| Crystal | Symmetry | Functional | Calculated bandgap [eV] |
|---|---|---|---|
| cubic Ba2PdH | Fd-3m, #227 | r²SCAN | 0.00 |
| Tl2SiF6 | Fm-3m | HSE06 | 6.12 |
| monoclinic Na2Ge4O9 | C2, #5 | r²SCAN | 3.56 |
| triclinic W3Se2Br2 | P-1, #2 | HSE06 | 2.23 |
| Ni12Sn3Te2 | I-4m2 | r²SCAN | 0.00 |
| tetragonal LaBiO2Te | I4mm, #107 | HSE06 | 1.45 |
| rhombohedral BaTa2O3(AsO4)2 | R32, #155 | DD-r2SCANH with spin-orbit coupling | 6.25 |
| tetragonal AcPd2 | I4/mmm, #139 | r²SCAN | 0.00 |
| rhombohedral Li3Sr3Al2P2 | R3m, #160 | r²SCAN | 0.00 |
| Re10Ga11Si9 | P1 | r²SCAN | 0.00 |
| LiMgH3 | R-3 | r²SCAN | 4.53 |
| CuPS3 | P42/mnm | r²SCAN | 0.97 |